Computed values

thermal (plasma-free) ALD of Mo on Mo(321), MoO₂I₂ + Al(CH₃)₃ chemistry, doses: 10 Pa for 2 s then 100 Pa for 10 s, with 5 s purges; a mean-field microkinetic model on optB88-vdW//rev-vdW-DF2 (worse than guessing on published processes) (remark: this model missed its lab check; every site acts as a step edge in the model; saturation is unsure, as dense layers rebuild the surface; no growth of Mo, with solid C favoured; that may be false, as this functional puts deposition too far uphill; not yet steady); net per-cycle Mo growth at 200 °C: 0.040 atoms/nm²
amorphous SiO₂ with 4.1×10¹⁴ OH/cm², reaction O-H* + AlCl3 → O-AlCl2* + HCl at a full inhibitor layer of (dimethylamino)trimethylsilane (bound by SiMe3(NMe2) + H* → SiC3H9* + C2H7N; 2.8 per nm²), less one molecule per cell,, 1.45 nm² cell; r²SCAN+rVV10 (remark: one patch of a glass that a learned potential made; the slab has a lower form); H–Cl distance between the reacting atoms in the transition state: 1.56 Å; shorter forming-or-breaking Al-O distance at the TS: 1.84 Å; TS Al···O distance, longer reacting contact: 2.00 Å; O–H distance between the reacting atoms in the transition state: 1.19 Å; Al–Cl distance between the reacting atoms in the transition state: 2.60 Å
SiI₃N(CH₃)₂(ads) on the mixed Mo–Si termination of tetragonal MoSi₂(110); optB88-vdW//rev-vdW-DF2 (remark: the same calculation in rev-vdW-DF2 missed its lab check); Ead (negative = bound): -2.91 eV; ΔEf (references: CH₄(g), NH₃(g), SiH₄(g), HI(g), H₂(g)): -3.67 eV
polar orthorhombic (Pca21) ZrO2 with Fe on 12.5% of the cation sites and compensating vacancies on 3.12% of the O sites, stress-free, one quasi-random Zr28Fe4O62 cell; HSE (remark: not checked against measurements; the polar phase is strongly distorted); computed Eg (counting any defect levels): 3.64 eV
4H-SiC(0001) surface covered with H atoms, neutral N atom on Si's site, 0.98 nm² cell; RPBE//r²SCAN+rVV10 (remark: r2SCAN+rVV10 missed its lab check; includes a rearrangement of the surface; the dopant has lost some of that site's bonds); segregation energy from the fifth atomic layer to the top atomic layer (negative if favourable): -1.97 eV; segregation energy from the fifth atomic layer to the third atomic layer (negative if favourable): -0.28 eV
VAl₃ (I4/mmm), (213) facet, outer planes as cut: V/Al/Al/Al at depths of 0.0/0.4/0.7/1.1 Å, axes: 3.8 × 3.8 × 8.3 Å; r²SCAN+rVV10//rev-vdW-DF2 (remark: not checked against measurements); E_vac − EF: 4.16 eV
one Zr atom on unsupported monolayer 1H-MoS₂ with a 21.8° tilt boundary of pentagon-heptagon pairs, S-S bonded, at the transition state for passing through; r²SCAN+rVV10; atom–sheet distance, measured from the sheet's mid-plane: 1.56 Å; atoms-in-molecules (AIM) charge on Zr: 1.83 e; nearest-neighbor Zr–S distance: 2.35 Å; nearest-neighbor Zr–Mo distance: 2.95 Å; ΔE_def(sheet): 2.82 eV
diamond cubic Si (Fd-3m), Ag on Si's site, in its lowest form at each charge; HSE (remark: the spin is unsure); isotropic elastic dipole in charge state 0 (positive for lattice expansion): 3.5 eV
WC (P6̄m2), free-standing 0.61 nm diameter [0001] nanowire, 8 atoms per repeat, as W4C4; r²SCAN; proportion of bulk bonds up to 2.64 Å long missing from the unrelaxed as-cut structure: 33 %; undercoordinated atom fraction (as cut, before relaxation): 75 %
CH₃N(CH₂)CH₂CN(CH₃)CH₃(ads) on Co(0001); RPBE//rev-vdW-DF2 (remark: the same calculation in rev-vdW-DF2 missed its lab check); E_f [CH₄(g)/NH₃(g)/H₂(g) reference]: 9.06 eV
gaseous TiCpCl2, name: dichloro(cyclopentadienyl)titanium; r²SCAN-D4//ωB97X-D3(BJ) (remark: not checked against measurements); vertical ionization potential: 7.60 eV; adiabatic ionization energy: 7.53 eV; E(neutral) − E(anion) with both at the neutral equilibrium geometry: 1.05 eV; adiabatic electron affinity EA_ad: 1.36 eV; vertical detachment energy (VDE) of the anion: 1.63 eV
Li2AgGe (R-3m), r2SCAN structure; r²SCAN+SOC + Boltzmann transport with a constant mean free path (remark: the same calculation in r2SCAN missed its lab check; so anisotropic that a polycrystal's value can lie far from the mean); Hall carrier density at 295 K from the absolute value of the average Hall coefficient: 1.46 ×10²² cm⁻³; Hall mobility per nanometre of carrier mean free path (T = 295 K): 1.86 cm²/Vs
amorphous Ga-Zn oxide (Ga:Zn = 2:1), O atom (neighbours Ga at 1.90 Å (which has 4 O), Ga at 1.94 Å (3 O), Zn at 1.97 Å (4 O), Zn at 2.12 Å (4 O); 2.9 Å from the defect) at interstitial H (charge -1; as H on metal; nearest metals Ga at 1.6 Å, Ga at 1.9 Å, Ga at 2.6 Å, Zn at 2.7 Å and Zn at 3.2 Å); LAK on r²SCAN geometries (remark: such values missed their lab check; a learned potential made the glass; usually not the lowest form at this charge; the sign means little, as η is near 1); electric quadrupole coupling constant C_Q of the O-17 nucleus: 2.86 MHz; quadrupolar asymmetry: 0.98
hexagonal BN, Ca(B); HSE; nearest-neighbour distance dNN of Ca (neighbour: N), charge +1: 2.24 Å; magnitude of the Ca displacement from its lattice site for defect charge +1: 1.39 Å; nearest-neighbour distance dNN of Ca (neighbour: N), charge 0: 2.14 Å; magnitude of the Ca displacement from its lattice site for defect charge 0: 1.21 Å; nearest-neighbour distance dNN of Ca (neighbour: N), charge -1: 2.15 Å; magnitude of the Ca displacement from its lattice site for defect charge -1: 1.18 Å
gas-phase reaction WCl5(PH3) → WCl5 + PH3; r²SCAN-D4//PBE0-D3(BJ) (remark: this method missed its lab check; spin-orbit coupling is treated only roughly); ΔH_diss(298 K) of the bond: 66.9 kJ mol⁻¹
He–Xe pair (neutral atoms, isolated), lowest electronic state found, classical scattering by the repulsive part of the potential, by centre-of-mass energy; scalar-relativistic LDA (remark: the same calculation in r2SCAN missed its lab check on noble gases' repulsion below 80 eV); momentum transfer cross-section σmt at a collision energy of 100 eV: 2.02 Å²; momentum transfer cross-section σmt at a collision energy of 300 eV: 0.992 Å²; momentum transfer cross-section σmt at a collision energy of 1000 eV: 0.387 Å²; momentum transfer cross-section σmt at a collision energy of 3000 eV: 0.143 Å²
antipolar orthorhombic (Pbca) Hf₀.₅Zr₀.₅O₂ with Sn on 6.25% of cation sites and uncompensated O vacancies on 3.12% of O sites, stress-free, one quasi-random Hf15Zr15Sn2O62 cell; r²SCAN (remark: not checked against measurements); computed Eg (counting any defect levels): 2.94 eV
B–Zr pair (neutral atoms, isolated), lowest electronic state found, relative to the separate atoms; scalar-relativistic Hartree-Fock (remark: not checked against measurements); interaction energy at a separation of 0.125 Å: 9360.0 eV; interaction energy at a separation of 0.15 Å: 6757.3 eV; interaction energy at a separation of 0.2 Å: 3935.1 eV; interaction energy at a separation of 0.25 Å: 2557.7 eV; interaction energy at a separation of 0.3 Å: 1744.3 eV; interaction energy at a separation of 0.35 Å: 1206.7 eV
isolated Sn adatom on Ta(110), unreacted with the surface; RPBE (remark: the same calculation in r2SCAN+rVV10 missed its lab check); adatom binding energy Eb, free-atom reference (positive = bound): 3.59 eV
aqueous cleavage of the Si-H bond of Si(SiH3)(PH2)(OH)-H (a cluster model of silicon with phosphorus) by OH⁻, 3 further explicit waters, etchant at 1 mol/L, associative path; DLPNO-CCSD(T)/CBS//B3LYP-D4 plus ωB97M-V/SMD solvation (remark: this method missed its lab check); Gibbs free energy of the reactant complex relative to the separated reactants at 25 °C: -21.0 kJ mol⁻¹; ΔG‡(TS1) vs. separated reactants (Si–O formation + H transfer, 25 °C): 40.3 kJ mol⁻¹; free-energy difference at 25 °C (first intermediate, an adduct, minus separated reactants): -0.6 kJ mol⁻¹; ΔG(isolated reactants → transition state 2) for cleavage of the Si–H bond at 25 °C: 44.2 kJ mol⁻¹; second-intermediate free energy referenced to the free reactants (bond broken, entering group bonded to the centre, 25 °C): 28.2 kJ mol⁻¹; ΔG(TS3, H transfer) vs. separated reactants at 25 °C: 27.4 kJ mol⁻¹
a-InZnO (In:Zn = 1:1), O atom (of a hydroxyl; neighbours Zn at 1.97 Å (which has 4 O), Zn at 2.06 Å (4 O), Zn at 2.46 Å (5 O); H at 1.024 Å; 1.02 Å from the defect) at interstitial H (charge +1; as a hydroxyl; nearest metals Zn at 2.2 Å, Zn at 2.3 Å, In at 2.4 Å, Zn at 2.8 Å and In at 2.9 Å), 1 eV broadening, energy scale calibrated to ZnO's measured peak; r²SCAN with half a core hole (remark: such values missed their lab check; a learned potential made the glass); O K-edge absorption onset at a cross section of 0.25 Mb: 533.01 eV; O K-edge XAS centroid (528–548 eV): 539.99 eV; E_peak (O K-edge XAS, peak 1 of 2): 536.5 eV; O K-edge photoabsorption peak location (no. 2 of 2): 541.3 eV
one Pd adatom on unsupported pentagonal single-layer PdSe₂; dielectric-dependent range-separated hybrid r²SCAN (remark: such values missed their lab check); (+1/0) charge transition level above the VBM: 0.45 eV; (+1/0) charge transition level below the CBM: 2.36 eV; (+1/0) transition level referenced to vacuum: -5.85 eV; (0/-1) charge transition level above the VBM: 2.03 eV; (0/-1) charge transition level below the CBM: 0.77 eV; (0/-1) transition level referenced to vacuum: -4.27 eV
polar Pca2₁ phase of Hf₀.₅Zr₀.₅O₂ with 6.25 cat.% Ga and compensating vacancies on 1.56% of O sites, (111) film at +1% biaxial strain, one quasi-random Hf15Zr15Ga2O63 cell; r²SCAN (remark: not checked against measurements); ⟨ε^S⟩, static relative permittivity: 25.6; static dielectric constant normal to the film at fixed strain: 25.9; orientationally averaged ε∞: 4.80; κ along the long axis a (static, fixed strain): 20.8; b-axis static k value at fixed strain: 27.4; κ along the polar axis c (static, fixed strain): 28.6
AlHF_ad → AlH_ad + F_ad on Al-terminated γ-TiAl (110); r²SCAN+rVV10//rev-vdW-DF2 (remark: this method puts whole depositions too far uphill; the slab's lower magnetic state isn't used); reaction energy E_rxn, non-interacting separate adsorbates: 0.33 eV